DFT results

At the DFT-r2SCAN level, an O atom (bonded to 1 In and 2 Ga; 3.71 Å from the defect) at an O vacancy holding one H (charge -1; as H on metal; the missing O was bonded to 1 In and 2 Ga; nearest metals Ga at 1.9 Å, In at 2.5 Å, Ga at 2.7 Å, In at 3.0 Å and In at 3.6 Å) in amorphous oxide with a metal composition of In:Ga:Zn = 1:2:1 (remark: not checked against measurements; a learned potential made the glass; metals trap two of the electrons, and in HSE06 such forms are almost never as stable as charge +1; includes a lasting rearrangement of the glass; without the cell's charged background, about 0.2 eV higher per unit of positive charge; with the core hole its sign may differ) shows an initial-state O 1s binding-energy shift (relative to its element's mean in the defect-free film) of 0.81 eV and an initial-state O 1s binding-energy shift (relative to the same atom without the defect) of 0.10 eV.

At the DFT (LDA) level, rutile TiO2 with 2 Al for Ti and 1 O vacancy in 8 formula units (lowest arrangement found, (110) film strained 50% of the way to the lattice of RuO2, space group Cm, the ideal rutile cell's axes a ≤ b, single domain at 0 K and fixed strain) (remark: the same calculation in r2SCAN+rVV10 missed its lab check; undoped rutile TiO2 comes out much too soft) shows a lowest principal static permittivity of 30.5, a middle principal static permittivity of 33.1 and a highest principal static permittivity of 93.4.